Simulation summary

Formula  Symmetry  Case  Method  Remark  Energy of formation [eV]
Y2AuCuSi2  P-6m2  neutral Si monovacancy (next to 3 Au), 24-atom cell, μi = μi(pure element)  TM  doubtful: it includes the strain energy of another functional's geometry  2.25
Nb5Ge2Sb  I4/mcm  neutral H at an interstitial site, 32-atom cell, μi = μi(pure element)  PBEsol  doubtful: it relaxed to a cell whose proportions differ from the given one's by over 8%  -0.64
Hf2Sn3S4Se6  P3m1  neutral Hf vacancy (next to 6 S), 45-atom cell, from the pure elements  HSE06+D3(BJ)  doubtful: it includes the strain energy of another functional's geometry  9.66
CaMg2AsSb  P3m1  neutral Mg interstitial, 45-atom cell, μi = μi(pure element)  HSE06  doubtful: it includes the strain energy of another functional's geometry  2.07
FePt6Pd  P4/mmm  neutral Pd vacancy, 32-atom cell, from the pure elements  PBEsol  -  1.20
Sc4FeRh3  I4/mmm  neutral Sc monovacancy, 32-atom cell, μi = μi(pure element)  TM  doubtful: it includes the strain energy of another functional's geometry  4.45
CrPd14Te  P4/mmm  neutral Cr on the Pd site (site 4 of 5), 32-atom cell, μi = μi(pure element)  PBEsol  -  0.48
SrIrZnGa  R3m  neutral Ir monovacancy, 32-atom cell, μi = μi(pure element)  r²SCAN+rVV10  -  1.29
Ag4CuIn  P3m1  neutral In vacancy, 24-atom cell, from the pure elements  HSE06  doubtful: it includes the strain energy of another functional's geometry  -0.40
AlPO4  Cmcm  neutral P vacancy, 48-atom cell, from the pure elements  r²SCAN+D4  -  15.37
SrRh2B2N  I4/mmm  neutral N monovacancy, 30-atom cell, μi = μi(pure element)  HSE06  doubtful: it includes the strain energy of another functional's geometry  1.05
IrRh3  Pmmm  neutral Ir vacancy, 32-atom cell, Ir-rich  r²SCAN+D3(BJ)-ATM  -  1.88